We ran transition-state theory on optB88-vdW//r²SCAN+rVV10 on MoF6 adsorbed on OH- and NH-terminated β-Si3N4(0001) (6.0 OH/nm², 6.0 NH/nm²) (in-plane cell area 1.50 nm²) (remark: not checked against measurements; includes a surface proton's move; the slab has a lower form) and found that its molecular desorption activation energy from the local Arrhenius slope at 250 °C is 0.56 eV, its log10 k_des (k_des in s⁻¹) for desorption of the intact molecule at 150 °C is 10.3, its log10 k_des (k_des in s⁻¹) for desorption of the intact molecule at 250 °C is 11.6, its log10 k_des (k_des in s⁻¹) for desorption of the intact molecule at 350 °C is 12.5 and its log10 k_des (k_des in s⁻¹) for desorption of the intact molecule at 450 °C is 13.1.

We ran transition-state theory on optB88-vdW//r²SCAN+rVV10 on HfCl4 adsorbed on bare Cu(110) (1.08 nm² cell) (remark: not checked against measurements) and found that its molecular desorption activation energy from the local Arrhenius slope at 250 °C is 1.64 eV, its log10 k_des (k_des in s⁻¹) for desorption of the intact molecule at 150 °C is -2.2, its log10 k_des (k_des in s⁻¹) for desorption of the intact molecule at 250 °C is 1.6, its log10 k_des (k_des in s⁻¹) for desorption of the intact molecule at 350 °C is 4.1 and its log10 k_des (k_des in s⁻¹) for desorption of the intact molecule at 450 °C is 5.9.

When ZrCl4 adsorbed on a full inhibitor layer of (dimethylamino)trimethylsilane (bound by SiMe3(NMe2) + H* → SiC3H9* + C2H7N; 2.8 per nm²) on amorphous SiO2 with 4.1 OH/nm² (in-plane cell area 1.45 nm²) is calculated with transition-state theory on r²SCAN+rVV10 (remark: not checked against measurements; one patch of a glass that a learned potential made; the slab has a lower form; with estimated vibrations), the molecular desorption activation energy from the local Arrhenius slope at 250 °C is 0.45 eV, the log10 of the pre-exponential factor for molecular desorption in s⁻¹ at 250 °C is 16.4, the log10 k_des (k_des in s⁻¹) for desorption of the intact molecule at 150 °C is 11.0, the log10 k_des (k_des in s⁻¹) for desorption of the intact molecule at 250 °C is 12.0 and the log10 k_des (k_des in s⁻¹) for desorption of the intact molecule at 350 °C is 12.7.

We ran transition-state theory on optB88-vdW//r²SCAN+rVV10 on aniline adsorbed on clean Ru(10-10) (in-plane cell area 0.92 nm²) (remark: not checked against measurements; its electronic state is in doubt; r2SCAN+rVV10's magnetism here may be an artefact) and found that its molecular desorption activation energy from the local Arrhenius slope at 250 °C is 2.61 eV, its log10 k_des (k_des in s⁻¹) for desorption of the intact molecule at 150 °C is -11.8, its log10 k_des (k_des in s⁻¹) for desorption of the intact molecule at 250 °C is -5.8, its log10 k_des (k_des in s⁻¹) for desorption of the intact molecule at 350 °C is -1.8 and its log10 k_des (k_des in s⁻¹) for desorption of the intact molecule at 450 °C is 1.1.

When tricarbonyl(cycloheptatriene)molybdenum adsorbed on a full inhibitor layer of ethanol (bound by EtOH + OH* → C2H5O* + H2O; 5.4 per nm²) on amorphous Al2O3 with 7.2 OH/nm² (in-plane cell area 1.11 nm²) is calculated with transition-state theory on r²SCAN+rVV10 (remark: not checked against measurements; one patch of a glass that a learned potential made; the slab has a lower form; with estimated vibrations), the molecular desorption activation energy from the local Arrhenius slope at 250 °C is 0.57 eV, the log10 of the pre-exponential factor for molecular desorption in s⁻¹ at 250 °C is 17.9, the log10 k_des (k_des in s⁻¹) for desorption of the intact molecule at 150 °C is 11.2 and the log10 k_des (k_des in s⁻¹) for desorption of the intact molecule at 250 °C is 12.5.

When tetrakis(tert-butoxo)hafnium adsorbed on a full inhibitor layer of butanethiol (bound by BuSH → C4H9* + S* + ½ H2; 2.7 per nm²), less one molecule per cell, on clean W(110) (in-plane cell area 1.48 nm²) is calculated with transition-state theory on r²SCAN+rVV10 (remark: not checked against measurements; with estimated vibrations), the molecular desorption activation energy from the local Arrhenius slope at 250 °C is 1.13 eV, the log10 of the pre-exponential factor for molecular desorption in s⁻¹ at 250 °C is 20.8, the log10 k_des (k_des in s⁻¹) for desorption of the intact molecule at 150 °C is 7.3, the log10 k_des (k_des in s⁻¹) for desorption of the intact molecule at 250 °C is 9.9 and the log10 k_des (k_des in s⁻¹) for desorption of the intact molecule at 350 °C is 11.6.

When (cyclopentadienyl)tris(dimethylamido)hafnium adsorbed on a full inhibitor layer of butanoic acid (bound by nPrCOOH + OH* → C4H7O2* + H2O; 5.0 per nm²) on amorphous HfO2 with 6.7 OH per nm² (1.19 nm² cell) is calculated with transition-state theory on r²SCAN+rVV10 (remark: not checked against measurements; one patch of a glass that a learned potential made; with estimated vibrations), the molecular desorption activation energy from the local Arrhenius slope at 250 °C is 0.67 eV, the log10 of the pre-exponential factor for molecular desorption in s⁻¹ at 250 °C is 19.1, the log10 k_des (k_des in s⁻¹) for desorption of the intact molecule at 150 °C is 11.1 and the log10 k_des (k_des in s⁻¹) for desorption of the intact molecule at 250 °C is 12.6.

When bis(tert-butylimido)bis(dimethylamido)molybdenum adsorbed on a full inhibitor layer of bis(dimethylamino)dimethylsilane (bound by SiMe2(NMe2)2 → SiC6H17N2* + ½ H2; 2.0 per nm²), less one molecule per cell, on clean Mo(110) (in-plane cell area 1.54 nm²) is calculated with transition-state theory on optB88-vdW//r²SCAN+rVV10 (remark: not checked against measurements; the inhibitors move aside, over an unknown barrier; with estimated vibrations), the molecular desorption activation energy from the local Arrhenius slope at 250 °C is 1.57 eV, the log10 k_des (k_des in s⁻¹) for desorption of the intact molecule at 150 °C is 4.5, the log10 k_des (k_des in s⁻¹) for desorption of the intact molecule at 250 °C is 8.1 and the log10 k_des (k_des in s⁻¹) for desorption of the intact molecule at 350 °C is 10.6.